Simulation summary

Task: estimate the GGA-PBE result for a freestanding sheet of ScGe2SbS5 (remark: doubtful).
Answer: electron affinity (EA) 4.38 eV

Task: estimate the r2SCAN+rVV10 result for a freestanding sheet of gallium(II) telluride (-2% biaxial strain in its plane).
Answer: electron affinity (EA) 3.67 eV

Task: estimate the HSE06@PBE result for a freestanding sheet of GeBiGaSe4 (on the lattice of GeBiSbSe4).
Answer: electron affinity (EA) 4.99 eV

Task: estimate the revPBE result for a freestanding sheet of Ti2S3Se (-1% uniaxial strain along a shortest lattice vector).
Answer: electron affinity (EA) 5.68 eV

Task: estimate the PBE0 result for a sheet of Ga6Te3Se2S (+6% uniaxial strain along a shortest lattice vector) (remark: doubtful).
Answer: electron affinity (EA) 4.23 eV

Task: estimate the GGA-PBEsol result for a freestanding sheet of Mo3S4Te2 (remark: doubtful).
Answer: electron affinity (EA) 3.43 eV

Q: What does GGA-PBE give for a freestanding sheet of Sn2PtSSe5 (+3% biaxial strain in its plane) (remark: doubtful)?
A: The electron affinity (EA) is 4.67 eV.

Task: estimate the GGA-PBEsol result for a freestanding sheet of W2MoS3Se3 (-1.2% uniaxial strain in its plane, at right angles to a shortest lattice vector) (remark: doubtful).
Answer: electron affinity (EA) 3.57 eV

Task: estimate the MS2 result for a freestanding sheet of Zr2Se3S (+1.5% biaxial strain in its plane) (remark: doubtful).
Answer: electron affinity (EA) 5.17 eV

Q: What does rSCAN give for a freestanding sheet of SnGeO4?
A: The electron affinity (EA) is 5.39 eV.

Q: What does r2SCAN+rVV10 give for a freestanding sheet of Sc2Ge2Se5?
A: The electron affinity (EA) is 4.77 eV.

Task: estimate the revTPSS result for a freestanding sheet of ZrSSe.
Answer: electron affinity (EA) 5.24 eV